DFT results

Compound	Symmetry	System	Method	Remark	Surface energy σ [J/m²]	experiment
cubic ZrO2	Fm-3m	(110) surface	r2SCAN	perhaps lowered by a distortion	1.33	ZrO2 (monoclinic, P21/c): mean surface energy = 2.9 J/m² (surface enthalpy, hydrated surface, averaged over facets, calorimetry on nanoparticles)